Crystal	Space group	System	Theory	Remark	Result
Sc₅ZrRh₆	Cmmm	(010) surface, 13.5 Å thick film	HSE06 hybrid DFT	-	mean density of states in a window of roughly ±0.2 eV centred on E_F 0.523 states/eV per atom
V8Sn	I4/mmm	(101) surface, 11.5 Å film	N12	-	mean density of states in a window of roughly ±0.2 eV centred on E_F 1.227 states/eV per atom
CaIrP	I41md	(100) surface, 8.3 Å film	vdW-DF2	-	mean density of states in a window of roughly ±0.2 eV centred on E_F 0.466 states/eV per atom
ZrTiPt₂Si₂	Pmc2₁	(010) surface, 7.4 Å thick film	r²SCAN+SOC	-	mean density of states in a window of roughly ±0.2 eV centred on E_F 0.787 states/eV per atom
MgLa2Zn	P4/mmm	(110) surface, 5.3 Å film	vdW-DF-cx	-	mean density of states in a window of roughly ±0.2 eV centred on E_F 0.919 states/eV per atom
Pd₆BBi₂	Fm3̄m	(111) surface, 14.5 Å thick film	vdW-DF2	doubtful	mean density of states in a window of roughly ±0.2 eV centred on E_F 0.516 states/eV per atom
Sr₂Ag	C2/m	(001) surface, 15.0 Å thick film	BEEF-vdW	-	mean density of states in a window of roughly ±0.2 eV centred on E_F 0.827 states/eV per atom
Ca₃Ga₂Ge₂	Immm	-	DFT-LDA	-	mean density of states in a window of roughly ±0.2 eV centred on E_F 0.266 states/eV per atom
Pt₄Pd₄Bi	I4/mmm	(100) surface, 8.5 Å thick film	r²SCAN+SOC	doubtful: the average over energy may be far from the value at the Fermi level itself, and can even change the other way	mean density of states in a window of roughly ±0.2 eV centred on E_F 0.943 states/eV per atom
TaNb₄Se₂S₂	C2/m	(001) surface, 13.9 Å thick film	r2SCAN meta-GGA	-	mean density of states in a window of roughly ±0.2 eV centred on E_F 0.454 states/eV per atom
MnAlB	C2/m	(010) surface, 5.8 Å film	r2SCAN meta-GGA	-	mean density of states in a window of roughly ±0.2 eV centred on E_F 0.296 states/eV per atom; spin polarisation near the Fermi level -68.11 %; largest single-site spin moment (m_max) 3.053 μB
Ti₅Pd₃	P4/mmm	(110) surface, 4.1 Å thick film	vdW-DF2	-	mean density of states in a window of roughly ±0.2 eV centred on E_F 1.650 states/eV per atom